Simulation summary

rev-vdW-DF2 run on WMoO6 in Amm2 finished: volume = 12.7 Å³ per atom